Compound  Space group  Case  Method  Electronic density of states near the Fermi level (within about 0.4 eV) [states/eV per atom]
HfMg₃Sc₄  P4/mmm  neutral vacancy on the Sc sublattice (V_{Sc}) (next to 8 Mg and 4 Sc), simulation box of 32 atoms  GGA-PBEsol  1.165
CNNb₂  Imm2  -  r²SCAN  0.488